First-principles data

With HSE06 hybrid DFT, we obtain for C_Si + H near the 4H-SiC/SiO2 interface (polar faces) (at a depth of 1.4 Å in 4H-SiC, measured from interface 2 between its C face (000-1) and SiO2) (remark: one site in one model; this method missed its lab check) a +1/0 CTL referenced to the 4H-SiC VBM of 1.60 eV and a 0/-1 CTL referenced to the 4H-SiC VBM of 2.82 eV.